Computed values

Q: What does r2SCAN+rVV10 give for P63/mmc K3Sb(0001) on Fd-3m Si(111), fit 4?
A: The minimum atom–atom distance between film and substrate is 2.64 Å.

Q: What does r2SCAN+rVV10 give for Fm-3m silver(100) grown on P-3m1 neodymium oxyselenide (01-11), lattice match 2?
A: The minimum atom–atom distance between film and substrate is 2.42 Å and the interface dipole potential is 0.996 eV.

Task: estimate the r2SCAN+rVV10 result for C2/m CuAl(001) grown on P-4m2 HgCdTe2(001) [zincblende (100)].
Answer: minimum atom–atom distance between film and substrate 2.53 Å and interface dipole potential 0.0163 eV

Task: estimate the r2SCAN+rVV10 result for R-3c chromia(0001) grown on Fd-3m silicon(111).
Answer: minimum atom–atom distance between film and substrate 1.70 Å

Task: estimate the r2SCAN+rVV10 result for Pm-3m YbPd(110) on F-43m CdS(110).
Answer: minimum atom–atom distance between film and substrate 2.47 Å and interface dipole potential -1.25 eV

Q: What does r2SCAN+rVV10 give for Pm-3m TbZn(110) grown on F-43m gallium antimonide (110)?
A: The minimum atom–atom distance between film and substrate is 2.62 Å and the interface dipole potential is -0.684 eV.

Q: What does r2SCAN+rVV10 give for P-3m1 platinum diselenide (0001) grown on Pmn2_1 copper selenophosphate (010)?
A: The minimum atom–atom distance between film and substrate is 2.44 Å and the interface dipole potential is 0.166 eV.

Task: estimate the r2SCAN+rVV10 result for 6H silicon carbide (10-10) grown on I4/mmm barium orthostannate (001).
Answer: minimum atom–atom distance between film and substrate 1.61 Å

Task: estimate the r2SCAN+rVV10 result for I4/mcm cobalt distannide (100) grown on I-42d copper aluminum diselenide (101).
Answer: minimum atom–atom distance between film and substrate 2.49 Å and interface dipole potential -0.242 eV

Q: What does r2SCAN+rVV10 give for Fm-3m ScSe(100) on P-31m CaSb2O6(10-12)?
A: The minimum atom–atom distance between film and substrate is 1.84 Å and the interface dipole potential is -0.619 eV.

Task: estimate the r2SCAN+rVV10 result for P4/nmm HfSiS(001) grown on Pnma thallium(III) fluoride (010).
Answer: minimum atom–atom distance between film and substrate 1.99 Å and interface dipole potential -2.48 eV

Q: What does r2SCAN+rVV10 give for Pm-3m TaIr3(110) grown on P4_2/mnm tin dioxide (110)?
A: The minimum atom–atom distance between film and substrate is 1.95 Å and the interface dipole potential is -2.05 eV.

Q: What does r2SCAN+rVV10 give for Pmna PdP2O6(010) grown on Pm-3m barium zirconate (100)?
A: The minimum atom–atom distance between film and substrate is 2.24 Å.

Q: What does r2SCAN+rVV10 give for P21212 Pd7Se4(100) on Fm-3m Cs2TeCl6(100)?
A: The minimum atom–atom distance between film and substrate is 2.46 Å.

Q: What does r2SCAN+rVV10 give for P-3m1 TiSe2(0001) on Pnma GeS(100)?
A: The minimum atom–atom distance between film and substrate is 3.30 Å and the interface dipole potential is 0.470 eV.

Task: estimate the r2SCAN+rVV10 result for Pm-3m BaMoO3(111) grown on R-3 In6WO12(0001).
Answer: minimum atom–atom distance between film and substrate 1.88 Å and interface dipole potential -0.319 eV